Simulation summary

Crystal, Symmetry, Method, Enthalpy of formation [eV per atom]
Cs2Hg3Ti2S8, P-1, r2SCAN+rVV10, -1.03
BaAu2SnSe3S, P1, r2SCAN+rVV10, -0.82
SrGeN2, P21/c, r2SCAN meta-GGA, -0.70
CsRb2AuO, P4/mmm, r2SCAN+rVV10, -0.75
YSc2S4, Cmcm, r2SCAN meta-GGA, -2.27
Mg6In2Ga, C2/m, r2SCAN meta-GGA, -0.06
Ag6TeS2, C2/c, r2SCAN meta-GGA, -0.09
Fr2PuO2Br4, P21/c, r2SCAN+U, -2.02
La3Pt2Ge4, C2/m, r2SCAN meta-GGA, -1.03
HgIn2ICl, C2/m, r2SCAN+rVV10, -0.56
Ba3Mg2In7, R-3m, r2SCAN meta-GGA, -0.48
La6Mg23P, Fm-3m, r2SCAN meta-GGA, -0.25
bismuth orthoborate, Pna21, r2SCAN meta-GGA, -1.94
TaTe2Br6, P-1, r2SCAN+rVV10, -0.75
NaAgZrSe3, P21/m, r2SCAN meta-GGA, -1.19
V8MoRu2, C2/m, r2SCAN meta-GGA, -0.29